Calculated properties

gas-phase reaction SiI(NMe2)3 → Si(NMe2)3 + I
functional: PBE0-D3(BJ)
Si-I bond distance to the departing ligand in the reactant complex: 2.524 Å
summed Wiberg-Mayer bond order to the departing ligand: 0.76
relaxed force constant of the breaking bond: 125 N/m
Bader charge of the leaving ligand in the reactant: -0.67 e
De to unrelaxed fragments: 381 kJ/mol